Computed values

* ScInSi2O7 (space group C2, No. 5): r²SCAN (remark: doubtful: it includes the strain energy of another functional's geometry) mixing enthalpy with respect to C2/m In2Si2O7 and C2/m Sc2Si2O7 3.100 meV atom⁻¹